Computed values

At the r²SCAN level, amorphous Co0.59B0.3Zr0.11 (remark: a learned potential made the glass) shows a harmonic specific heat at 500 K of 0.482 J/g·K and a harmonic specific heat at 600 K of 0.493 J/g·K.

According to r²SCAN+rVV10, amorphous Se0.68Ge0.16As0.09P0.07 (remark: a learned potential made the glass) has a harmonic specific heat at 100 K of 0.222 J/g·K, a harmonic specific heat at 150 K of 0.269 J/g·K, a harmonic specific heat at 200 K of 0.293 J/g·K, a harmonic specific heat at 250 K of 0.307 J/g·K, a harmonic specific heat at 300 K of 0.315 J/g·K and a harmonic specific heat at 400 K of 0.324 J/g·K.

According to r²SCAN+rVV10, amorphous Ga0.79Ge0.21O1.6 (remark: a learned potential made the glass) has a harmonic specific heat at 500 K of 0.593 J/g·K and a harmonic specific heat at 600 K of 0.616 J/g·K.

According to r²SCAN+rVV10, amorphous B-C (20 at.% C, balance B, ρ = 1.972 g/cm³) (remark: a learned potential made the glass) has a harmonic specific heat at 500 K of 1.67 J/g·K and a harmonic specific heat at 600 K of 1.81 J/g·K.